DFT results

Task: estimate the TASK on r2SCAN geometries result for Zn2SnO4 (P4122) with Al on 3.12% of the Zn sites (7.7×10²⁰ cm⁻³) (periodic array of neutral dopants, site beside 6 O, at the undoped r2SCAN lattice, no spin-orbit coupling) (remark: not checked against measurements).
Answer: impurity potential seen by electrons 1.11 eV from EC at a crystal momentum transfer of 0.63 Å⁻¹ (rms matrix element × V_cell) 28 eV Å³

Q: What does r²SCAN give for In2O3 (Ia-3) with I on 1.04% of the O sites (4.8×10²⁰ cm⁻³) (periodic array of neutral dopants, at the undoped r2SCAN lattice, no spin-orbit coupling) (remark: not checked against measurements)?
A: The impurity potential seen by electrons 0.99 eV from EC at a crystal momentum transfer of 0.54 Å⁻¹ (rms matrix element × V_cell) is 23 eV Å³.

Q: What does TASK on r2SCAN geometries give for Ti-doped Ge (Fd-3m, 3.4×10²⁰ cm⁻³, 0.781 at.% substitutional Ti) (periodic neutral impurities, r2SCAN lattice of the undoped host, spin-orbit coupling neglected, conduction band minimum taken at the L point) (remark: not checked against measurements)?
A: The impurity potential seen by electrons 0.02 eV from EC at a crystal momentum transfer of 0.96 Å⁻¹ (rms matrix element × V_cell) is 87 eV Å³.

Task: estimate the r²SCAN result for GaSb (F-43m) with B on 3.12% of the Ga sites (5.5×10²⁰ cm⁻³) (periodic array of neutral dopants, at the undoped r2SCAN+rVV10 lattice, no spin-orbit coupling) (remark: not checked against measurements).
Answer: impurity potential seen by electrons 0.14 eV from EC at a crystal momentum transfer of 0.89 Å⁻¹ (rms matrix element × V_cell) 100 eV Å³

Task: estimate the r2SCAN on r2SCAN+rVV10 geometries result for 2H-WS2 (P63/mmc) with 6.25% of the S atoms replaced by Se (2.3×10²¹ cm⁻³) (non-SOC calculation, bulk layered phase, ordered array of charge-neutral dopants, undoped lattice constants from r2SCAN+rVV10) (remark: not checked against measurements).
Answer: impurity potential seen by electrons 0.01 eV from EC at a crystal momentum transfer of 1.14 Å⁻¹ (rms matrix element × V_cell) 5 eV Å³

Task: estimate the LAK on r2SCAN geometries result for F-43m GaSb containing 2.7×10²⁰ cm⁻³ of Te_Sb defects (1.56% of Sb sites) (ordered neutral dopants, r2SCAN+rVV10 lattice parameters of the pristine host, spin-orbit coupling neglected) (remark: not checked against measurements).
Answer: impurity potential seen by electrons 0.18 eV from EC at a crystal momentum transfer of 0.89 Å⁻¹ (rms matrix element × V_cell) 99 eV Å³

Task: estimate the r²SCAN result for cubic In2O3 (space group Ia-3) in which Lu replaces 1.56% of the In atoms (4.8×10²⁰ cm⁻³) (periodic neutral impurity centers of point group 2, first coordination shell of 6 O, pristine r2SCAN lattice vectors, non-SOC calculation) (remark: not checked against measurements; another form is close in energy, and other methods may prefer it).
Answer: impurity potential seen by electrons 0.99 eV from EC at a crystal momentum transfer of 0.54 Å⁻¹ (rms matrix element × V_cell) 53 eV Å³

Q: What does HSE06 on r2SCAN geometries give for c-SrTiO3:Ge (Pm-3m) with Ge_Ti on 6.25% of Ti sites, 1.0×10²¹ cm⁻³ (non-SOC calculation, ordered array of neutral impurities, host at its undoped r2SCAN lattice constants) (remark: not checked against measurements)?
A: The impurity potential seen by electrons 0.09 eV from EC at a crystal momentum transfer of 0.80 Å⁻¹ (rms matrix element × V_cell) is 85 eV Å³.